Calculated properties

[r²SCAN+rVV10] R-3c Zr3O(10-11) on Pnma PtSi(011): ideal work of separation = 3.53 J m-2, shortest nearest-neighbor distance across the interface = 2.61 Å, contact potential difference Φ(Zr3O) − Φ(PtSi) = -1.77 eV
[r²SCAN+rVV10] I-43m Li3NbO4(100) on Fm-3m NaBr(100): ideal work of separation = 0.298 J m-2, shortest nearest-neighbor distance across the interface = 2.49 Å, interfacial dipole = -0.663 eV
[r²SCAN+rVV10] F-43m TiPtSn (110) deposited on Pnma YAlO3 (001): ideal work of separation = 1.85 J m-2, shortest nearest-neighbor distance across the interface = 1.91 Å, interfacial dipole = 0.656 eV
[r²SCAN+rVV10] Fm-3m Pd (100) deposited on P6_3cm GdInO3 (10-10) (remark: this method failed a lab check: work of separation): ideal work of separation = 1.62 J m-2
[r²SCAN+rVV10] Fm-3m RbCl(100) on Imm2 SrSi6N8(100): ideal work of separation = 0.986 J m-2, shortest nearest-neighbor distance across the interface = 2.27 Å, interfacial dipole = -2.61 eV
[r²SCAN+rVV10] I4_1md NbP (101) deposited on P6_3/mmc Zr (10-11): ideal work of separation = 5.15 J m-2, shortest nearest-neighbor distance across the interface = 2.62 Å, contact potential difference Φ(NbP) − Φ(Zr) = 1.71 eV
[r²SCAN+rVV10] Pmmn Cu3Sn (001) deposited on Fm-3m Al (100): ideal work of separation = 1.86 J m-2, shortest nearest-neighbor distance across the interface = 2.53 Å, contact potential difference Φ(Cu3Sn) − Φ(Al) = 0.254 eV
[r²SCAN+rVV10] Fm-3m Cu(111) on P63/mmc Co(0001): ideal work of separation = 4.10 J m-2, shortest nearest-neighbor distance across the interface = 2.53 Å, contact potential difference Φ(Cu) − Φ(Co) = -0.0524 eV
[r²SCAN+rVV10] P4_12_12 SiO2 (101) deposited on R-3m B (10-11), fit 3: ideal work of separation = 3.67 J m-2, shortest nearest-neighbor distance across the interface = 1.42 Å, interfacial dipole = 0.599 eV
[r²SCAN+rVV10] C2/m TaSb2(20-1) on Fdd2 Sr3P4(010) (remark: this method failed a lab check: work of separation): ideal work of separation = 0.924 J m-2
[r²SCAN+rVV10] I4/mcm Ta2Ni (110) deposited on P6_3/mmc C (0001): ideal work of separation = 1.73 J m-2, shortest nearest-neighbor distance across the interface = 2.31 Å, contact potential difference Φ(Ta2Ni) − Φ(C) = -0.308 eV
[r²SCAN+rVV10] R-3 CaSnO3 (10-14) deposited on Fd-3m Si (100), fit 2: ideal work of separation = 1.87 J m-2, shortest nearest-neighbor distance across the interface = 1.64 Å, interfacial dipole = -1.17 eV